formula  symmetry  system  method  remark  result
Mn3Ge  Pm-3m, no. 221  -  MACE-MPA-0 (machine-learned potential)  -  atomic volume 12.3 Å³ per atom
SrCa2CO  P3m1, no. 156  -  SevenNet-l3i5 (machine-learned potential)  without LO-TO splitting  highest phonon wavenumber at q = 0 (without LO–TO splitting) 341 cm-1
CaFe2O4-type CaCo2O4  -  -  DFT-r2SCAN  -  atomic volume 9.4 Å³ per atom
InGa2P3  I-4m2, no. 119  under uniaxial strain of -2.4% in the [100] direction  rVV10  -  me* 0.09 m0
HgZnSTe  R3m, no. 160  at p = 6 GPa  PET-MAD-S 1.6 (machine-learned potential)  without LO-TO splitting  highest phonon wavenumber at q = 0 (without LO–TO splitting) 328 cm-1
WMoO4  Cmmm  -  RPBE  -  DOS within ~0.2 eV of EF 0.320 states/eV per atom
Cs2BaHfS4  P-3m1  -  PET-OMat-S (machine-learned potential)  -  single-crystal elastic constant C44 11.67 GPa
AuGaOS  P3m1  -  DFT-r2SCAN  -  DOS within ~0.2 eV of EF 0.449 states/eV per atom; mean magnitude of the group velocity on the Fermi surface 2.410 10⁵ m/s